DFT-HSE06 gives Ag₃AsSe₄ in Pmn2₁, #31 a calculated lowest direct bandgap of 0.77 eV, a calculated fundamental gap including spin–orbit effects of 0.72 eV, a ρ_calc of 5.63 g/cm^3 and a formation energy ΔE_cp relative to the most competing phases of 6 meV per atom. HSE06+D3 predicts that Al2BiAs in I-42d has a calculated lowest direct bandgap of 1.49 eV, a ρ_calc of 5.42 g/cm^3 and a formation energy ΔE_cp relative to the most competing phases of 64 meV per atom. DFT-HSE06 gives ordered Ba₀.₅Sr₀.₅ZrO₃ in I4mm, #107 a calculated lowest direct bandgap of 4.78 eV. DFT-HSE06 gives Cu₂InBSe₄ in I-4, #82 a calculated lowest direct bandgap of 1.71 eV.